DFT results

- C6P2O5 (C2): mBJ calculated mBJ band gap 0.16 eV
- KCd4P3 (R-3m): mBJ calculated mBJ band gap 0.73 eV
- CuGe4P3 (Pmm2): mBJ calculated mBJ band gap 0.00 eV